First-principles data

clean strained-Si (001) surface (2×1, +1.5% in-plane strain), reaction Sn (adatom) + Si (top layer) → Sn (top layer) + Si (adatom) (an adatom's exchange into the top layer), 2.44 nm² surface cell; rev-vdW-DF2//r2SCAN+rVV10 (remark: not checked against measurements; a higher saddle may lie on the way; its electronic state is in doubt); activation energy Ea: 1.12 eV; activation energy for the back reaction: 0.93 eV